First-principles data

According to r2SCAN molecular dynamics, the P primary knock-on atom (PKA) in InP (No. 216) (bonded to 4 In, 144-atom cell at 0 K, kicked along [-0.08 -1 -0.75], 33° from pointing at a bonded neighbour, on a line that passes 0.7 Å from the P atom 4.1 Å ahead, one trajectory after a recoil of 17.2 eV) has a number of In lattice sites left unoccupied of 0.00, a number of P lattice sites left unoccupied of 1, a final count of defect atoms (interstitials + shifted atoms + antisites) of 3, a N_repl (same-species replacements) of 0.00 and a final PKA displacement of 5.3 angstrom.